First-principles data

| Compound | Symmetry | Functional | Theoretical band gap E_g [eV] |
|---|---|---|---|
| cadmium arsenate (Cd3(AsO4)2) | P-1, no. 2 | HSE06 | 3.32 |